When a (11-20) slab of rhombohedral Co2MoSi3 (No. 160) (5.7 Å thick film) is calculated with hybrid DFT (HSE06), the ionization potential is 4.74 eV.
We ran DFT (r2SCAN) on a neutral Bi vacancy (site 1 of 2) in CaBi2RuO6 (R3) (30-atom cell, from the pure elements) and found that its E_f is 1.19 eV.
We ran DFT (PBEsol) on a (100) slab of orthorhombic ScGe2 (No. 63) (7.7 Å thick film) and found that its D(E) averaged from about 0.2 eV below to about 0.2 eV above EF is 0.576 states/eV per atom.
We ran TASK on the (11-20) surface of Li2Ba2SbBi (P-6m2) (7.4 Å film) and found that its conduction band minimum below the vacuum level is 1.65 eV.
When a sheet of monoclinic CdMn2Br6 (No. 12) (N = 2 layers) is calculated with hybrid DFT (HSE06), the maximum atom-resolved spin moment is 4.569 μ_B.
When Li4AlGa3Se8 (I-4m2) is calculated with DFT (r2SCAN), the enthalpy of mixing ΔH_mix from the P-4m2 end members LiGaSe2 and LiAlSe2 is 0.418 meV atom⁻¹.
We ran PET-MAD-S 1.6 (machine-learned potential) on tetragonal Sc2Hf3ZrZn6 (No. 107) and found that its G_VRH is 30.25 GPa, its Young's modulus (Voigt–Reuss–Hill average) is 82.12 GPa, its highest zone-center phonon frequency of the computed cell is 241.7 1/cm, its enthalpy of mixing ΔH_mix from the P4/mmm end members ScZr2Zn3 and ScHf2Zn3 is 0.783 meV atom⁻¹, its Poisson's ratio (Voigt–Reuss–Hill average) is 0.358 and its longitudinal wave velocity of the polycrystalline aggregate is 4.004 km/s.
When a (11-20) slab of rhombohedral Sc5C (No. 166) (9.8 Å thick film) is calculated with r2SCAN+D3(BJ) (remark: doubtful: it includes the strain energy of another functional's geometry), the E_surf is 1.71 J/m^2.
When a (010) slab of orthorhombic MgCdS2 (No. 26) (21.1 Å thick film) is calculated with HISS, the ionization potential is 7.38 eV.
We ran hybrid DFT (HSE06) on B substituting for In in zinc-blende InAs (F-43m) (3.7% B) and found that its computed largest energy gap near the Fermi level is 0.506 eV and its computed HOMO-LUMO energy gap ΔEHL is 0.506 eV. In the lab, undoped InAs (zincblende, F-43m) shows a band gap of 0.35 eV (300 K).
When orthorhombic WPt2 (No. 63) is calculated with DFT (PBEsol), the V/N is 15.0 A^3/atom.
When the point defect Ba_Ca in monoclinic Sr2CaTaO6 (No. 14) (site fraction 1/4) is calculated with DFT (r2SCAN), the substitution energy E_sub is 1.55 eV.
We ran MACE-MPA-0 (machine-learned potential) on CoNiCu2 (P3m1) (remark: without LO-TO splitting) and found that its highest-frequency Γ mode without LO–TO splitting is 256 1/cm.
We ran HSE06+D3 on a sheet of PbMnBr4 (P2/m) (2 layers) and found that its conduction band minimum below the vacuum level is 3.39 eV.
We ran hybrid DFT (HSE06) on the (110) surface of Hf2NbCN2 (I4mm) (11.2 Å film) (remark: doubtful: it includes the strain energy of another functional's geometry) and found that its E_surf is 1.52 J/m^2.
We ran r2SCAN+D3(BJ) on the neutral point defect V_Sn (next to 2 S and 4 Se) in monoclinic Sn3PtS4Se4 (No. 6) (calculated in a cell of 24 atoms) and found that its average outward displacement of the defect's nearest neighbors is -0.323 Å and its maximum atomic displacement in the host lattice is 1.042 Å.
When orthorhombic Y3RhAlIn2Ge2 (No. 40) is calculated with r2SCAN+rVV10, the E_form is -0.90 eV atom⁻¹.
We ran DFT (r2SCAN) on a (010) slab of monoclinic InGaTe3 (No. 14) (8.1 Å thick film) and found that its E_surf is 0.14 J/m^2.
When a (10-10) slab of rhombohedral PtAl4Si (No. 166) (3.7 Å thick film) is calculated with N12 (remark: doubtful: it includes the strain energy of another functional's geometry), the E_surf is 1.50 J/m^2.
We ran DFT (PBEsol) on Pd substituting for Al in NiAs-type AlP (P63/mmc) (1 in 24) and found that its substitution energy E_sub is 0.38 eV.
We ran r2SCAN+SOC on CaYZn4 (Immm) and found that its E_form is -0.37 eV atom⁻¹.
When the neutral point defect H_i in triclinic CaTl2Br4 (No. 2) (35-atom cell, chemical potentials of the pure elements) is calculated with DFT (LDA) (remark: doubtful: it includes the strain energy of another functional's geometry), the E_f is 2.17 eV.
When tetragonal BaInAlTe4 (No. 125) is calculated with SevenNet-l3i5 (machine-learned potential) (remark: without LO-TO splitting), the highest-frequency Γ mode without LO–TO splitting is 291 1/cm.
We ran HSE12s on tetragonal AgIn5Sb (No. 107) and found that its D(E) averaged from about 0.2 eV below to about 0.2 eV above EF is 0.424 states/eV per atom.
When a (001) slab of monoclinic Ta3Nb8 (No. 12) (12.4 Å thick film) is calculated with SOGGA, the D(E) averaged from about 0.2 eV below to about 0.2 eV above EF is 1.314 states/eV per atom.
We ran DFT (r2SCAN) on tetragonal Ru2Co2PtAl5 (No. 99) and found that its D(E) averaged from about 0.4 eV below to about 0.4 eV above EF is 0.415 states/eV per atom, its electron spin polarization in an energy window around EF is 1.99 % and its maximum atom-resolved spin moment is 0.649 μ_B.
We ran hybrid DFT (HSE06) on the point defect Ba_Sr in tetragonal SrPdSn3 (No. 107) (site fraction 1/5) (remark: doubtful: it includes the strain energy of another functional's geometry) and found that its substitution energy E_sub is -0.41 eV.
We ran r2SCAN+rVV10 on monoclinic Ba2SrPt7B2 (No. 12) and found that its D(E) averaged from about 0.4 eV below to about 0.4 eV above EF is 0.233 states/eV per atom.
We ran mBEEF on a sheet of HfZr2Se3Te3 (Cm) (1 layer) and found that its work function φ is 5.19 eV.
We ran DFT (r2SCAN) on trigonal Ta2CN (No. 156) and found that its V/N is 13.5 A^3/atom.
We ran DFT (r2SCAN) on a (001) slab of monoclinic Ba4PtP (No. 15) (9.5 Å thick film) and found that its mean nearest-neighbour (NN) spacing is 3.099 Å, its slab thickness d between the centres of the outermost atoms is 6.823 Å and its smallest interatomic separation is 3.060 Å.
When a (001) slab of orthorhombic Sc2TiO5 (No. 63) (20.0 Å thick film) is calculated with r2SCAN+D3(BJ), the computed Eg is 3.59 eV.